First-principles data

Crystal, System, Method, Remark, Segregation energy from the same sort of site in bulk Al3Sc (negative if bound) (most stable site) [eV]
symmetric (310)[001] tilt GB (Σ = 5) in L1_2-phase Al₃Sc decorated with C interstitials, solute coverage 0.95 atoms/nm², RPBE, not checked against measurements, -0.75